DFT results

r2SCAN+rVV10 run on triclinic IrMn₂S₆ in P-1 finished: magnetic moment = 0.00 μB per atom